Within DFT-PBEsol, NbNiO4 (space group C2/m) is found to have an electronic DOS in a window of about ±0.4 eV centered on the Fermi energy of 0.393 states/eV per atom, a G_VRH of 58.82 GPa, a Hill Young's modulus EH of 158.6 GPa, a Poisson's ratio νH in the Hill approximation of 0.348, a polycrystalline P-wave velocity of 7.080 km s⁻¹ and a vt (polycrystal) of 3.418 km s⁻¹.